Calculated properties

LaHfGe in P4/nmm / DFT (PBEsol) (remark: without LO-TO splitting) / highest zone-center phonon frequency: 174 cm⁻¹
Sc$_2$HfWO in P4/mmm / CHGNet 0.3.0 (machine-learned potential) / bulk modulus: 120 GPa